Simulation summary

r²SCAN predicts that Al<sub>3</sub>PdSc<sub>3</sub>Si<sub>2</sub>(10-10) surface (P-62m) (film thickness 22.8 Å) has a work function of 3.3 eV.